First-principles data

Crystal, Symmetry, Case, Functional, Remark, E_form [eV/atom]
orthorhombic AIS, -, -, PET-OMat-S (machine-learned potential), -, -0.45
ZnNi2AgSc4, "R-3m, no. 166", -, HSE06, -, -0.37
Mo4Co3AlNb8, "Pm-3m, no. 221", -, MACE-MPA-0 (machine-learned potential), -, -0.08
Sr2BaO3, "C2/m, no. 12", -, r2SCAN, -, -2.88
HfRu5Si4, P4/mmm, -, LDA, -, -0.68
Al5GaP5As, P1, -, r2SCAN, -, -0.69
Al4AuCo2, "Imm2, no. 44", -, HSE06, -, -0.13
Mo3HfN4, "C2/m, no. 12", -, PET-OMAD-S (machine-learned potential), -, -0.86
AgAlPbSe4, I-4, -, HSE06, -, -0.49
IrAuY2, "Fm-3m, no. 225", -, SCAN+rVV10, -, -1.01
SrWF6, Fm-3m, started as I4/m, PBEsol, -, -2.86
TaHf2Si2, "P4/mbm, no. 127", -, LAK, doubtful: it includes the strain energy of another functional's geometry, -0.79
Ti3Ni3PtP4, Cm, -, r2SCAN, -, -0.86
Al3Ru2Mn, "P4/mmm, no. 123", -, SevenNet-l3i5 (machine-learned potential), -, -0.57
MnZrO3, R3c, -, LDA, doubtful: it includes the strain energy of another functional's geometry, -2.85
VCrP8, C2, -, PET-OMat-S (machine-learned potential), -, -0.32
MoTaSi2C4, "P3m1, no. 156", -, PBEsol, -, 0.12
HgCdBe6Te8, "F-43m, no. 216", -, SCAN, -, -0.35
In4CrMgSe8, "R3m, no. 160", -, r2SCAN, -, -0.80
Y4SiO8, C2/m, -, SevenNet-l3i5 (machine-learned potential), -, -3.17
α-PtTi, -, -, PBEsol, -, -0.95
FePd9Zn2, P4/mmm, -, r2SCAN, doubtful: it includes the strain energy of another functional's geometry, -0.26
SnGaF5, Immm, -, optB88-vdW, doubtful: it includes the strain energy of another functional's geometry, -2.68
OsCaSrH6, "F-43m, no. 216", -, RPA@r2SCAN, -, -0.60